Calculated properties

r²SCAN+rVV10 run on Rh(111) with no preadsorbed species, band of the bend of CH bonded to two C and Rh (mixed with the in-plane vibration of H bonded to three Rh; the 6th highest in wavenumber of 6 such; 5 modes per cell) at the reacting site before the step C5H5* + H* → CpH (earlier: CpH dissociates at a bond to H), simulation cell of 1.0 nm² (remark: such values missed their lab check in r2SCAN+rVV10) finished: ν̃_harm of the band's lowest-wavenumber component = 766 cm^-1, harmonic wavenumber of the highest mode in the band = 802 cm^-1
r²SCAN+rVV10 run on O/Ru(0001) at θ = 1/4 ML, hcp hollow sites, (2×2), band of the C-H stretch of CH bonded to two C and Ru (8 modes per cell) at the reacting site after the step RuCp2 → C10H9Ru* + H* (RuCp2 dissociates at a C-H bond of a ring), simulation cell of 1.0 nm² (remark: such values missed their lab check in r2SCAN+rVV10; the product may have lower forms) finished: ν̃_harm of the band's lowest-wavenumber component = 3184 cm^-1, harmonic wavenumber of the highest mode in the band = 3233 cm^-1
r²SCAN+rVV10 run on low-cristobalite SiO2(101) (single-silanol coverage: 4.9 nm⁻²), band of the Si-O stretch of OH bonded to Si (mixed with the motion of the slab's own bonds; 3 modes per cell) at the reacting site before the step O-HfBr3* + H2O → O-HfBr2(OH)* + HBr (earlier: HfBr4 binds at O-H and loses Br as HBr), simulation cell of 1.6 nm² (remark: such values missed their lab check in r2SCAN+rVV10) finished: ν̃_harm of the band's lowest-wavenumber component = 930 cm^-1, harmonic wavenumber of the highest mode in the band = 988 cm^-1, harmonic IR band position for out-of-plane polarization = 936 cm^-1, ν̃_harm for in-plane polarised light = 975 cm^-1
r²SCAN+rVV10 run on H-saturated Si(100)-2×1 (two H per dimer, one on each Si), band of the skeletal bend at CH bonded to two C and Hf (the 2nd highest in wavenumber of 3 such; 2 modes per cell) at the reacting site after the step Si-H* + Hf(MeCp)2Me(OMe) → Si-Hf(MeCp)2(OMe)* + CH4, simulation cell of 1.2 nm² (remark: the product may have lower forms) finished: ν̃_harm of the band's lowest-wavenumber component = 621 cm^-1, harmonic wavenumber of the highest mode in the band = 625 cm^-1
r²SCAN+rVV10 run on hydroxyl-terminated α-Al2O3(0001) (15.3 μ-OH/nm²), band of the rock of CH3 bonded to N (mixed with the bend of OH bonded to two Al; antisymmetric N-C stretch of CH3 bonded to N; the 2nd highest in wavenumber of 3 such; 2 modes per cell) at the reacting site after the step O-H* + SiMe2(NMe2)2 → O-SiMe2(NMe2)* + HNMe2, simulation cell of 1.4 nm² (remark: such values missed their lab check in r2SCAN+rVV10; the product may have lower forms) finished: ν̃_harm of the band's lowest-wavenumber component = 1156 cm^-1, harmonic wavenumber of the highest mode in the band = 1180 cm^-1
r²SCAN+rVV10 run on (10-10)-oriented β-Si3N4 with 4.5 NH2 and 4.5 NH surface species per nm², band of the rock of NH2 bonded to Si (2 modes per cell) at the reacting site before the step N-H* + SiMe3(NMe2) → N-SiMe3* + HNMe2, simulation cell of 1.3 nm² (remark: such values missed their lab check in r2SCAN+rVV10) finished: ν̃_harm of the band's lowest-wavenumber component = 927 cm^-1, harmonic wavenumber of the highest mode in the band = 933 cm^-1
r²SCAN+rVV10 run on clean GaAs(110), band of the symmetric C-H stretch of CH3 bonded to N (2 modes per cell) at the reacting site after the step SiMe3(NMe2) → SiMe3* + NMe2*, simulation cell of 1.4 nm² (remark: the product may have lower forms) finished: ν̃_harm of the band's lowest-wavenumber component = 2913 cm^-1, harmonic wavenumber of the highest mode in the band = 2923 cm^-1, harmonic IR band position for out-of-plane polarization = 2922 cm^-1, ν̃_harm for in-plane polarised light = 2917 cm^-1
r²SCAN+rVV10 run on Ag(111) with no preadsorbed species, band of the antisymmetric deformation of CH3 bonded to Si (mixed with the antisymmetric deformation of CH3 bonded to N; 6 modes per cell) at the reacting site after the step SiMe3(NMe2) → SiMe3* + NMe2*, simulation cell of 1.2 nm² (remark: such values missed their lab check in r2SCAN+rVV10; the product may have lower forms) finished: ν̃_harm of the band's lowest-wavenumber component = 1416 cm^-1, harmonic wavenumber of the highest mode in the band = 1444 cm^-1
r²SCAN+rVV10 run on hydroxylated m-HfO2(001) with 7.6 bridging OH/nm², band of the bend of OH bonded to two Hf (the 3rd highest in wavenumber of 4 such; 3 modes per cell) at the reacting site after the step O-H* + MoO2Cl2 → O-MoO2Cl* + HCl, simulation cell of 1.1 nm² (remark: such values missed their lab check in r2SCAN+rVV10; the product may have lower forms) finished: ν̃_harm of the band's lowest-wavenumber component = 761 cm^-1, harmonic wavenumber of the highest mode in the band = 780 cm^-1
r²SCAN+rVV10 run on bare Cu(111), band of the bend of CH bonded to two C and Cu (mixed with the C-C stretch of CH bonded to two C and Cu; C-C stretch of CH bonded to two C; the highest in wavenumber of 8 such; 2 modes per cell) at the reacting site after the step RuCp2 → Ru(C5H5)* + C5H5*, 0.9 nm² cell (remark: such values missed their lab check in r2SCAN+rVV10; the product may have lower forms) finished: ν̃_harm of the band's lowest-wavenumber component = 1408 cm^-1, harmonic wavenumber of the highest mode in the band = 1420 cm^-1
r²SCAN+rVV10 run on bare AlN(10-10), band of the rock of CH3 bonded to N (mixed with the antisymmetric N-C stretch of CH3 bonded to N; the lower in wavenumber of 2 such; 12 modes per cell) at the reacting site after the step Hf(NMe2)4 → Hf(NMe2)3* + NMe2*, 0.9 nm² cell (remark: the product may have lower forms) finished: ν̃_harm of the band's lowest-wavenumber component = 1078 cm^-1, harmonic wavenumber of the highest mode in the band = 1171 cm^-1
r²SCAN+rVV10 run on bare W(110), band of the wag of CH2 bonded to C and Ru (2 modes per cell) at the reacting site after the step Ru(dmbd)(CO)3 → Ru(dmbd)(CO)2* + CO* (dmbd = 2,3-dimethylbutadiene), 1.1 nm² cell (remark: such values missed their lab check in r2SCAN+rVV10; the product may have lower forms) finished: ν̃_harm of the band's lowest-wavenumber component = 917 cm^-1, harmonic wavenumber of the highest mode in the band = 939 cm^-1
r²SCAN+rVV10 run on Ir(111) with no preadsorbed species, band of the rock of CH3 bonded to Si (the highest in wavenumber of 3 such; 3 modes per cell) at the reacting site after the step SiHMe3 → SiMe3* + H*, simulation cell of 1.0 nm² (remark: such values missed their lab check in r2SCAN+rVV10; the product may have lower forms) finished: ν̃_harm of the band's lowest-wavenumber component = 818 cm^-1, harmonic wavenumber of the highest mode in the band = 835 cm^-1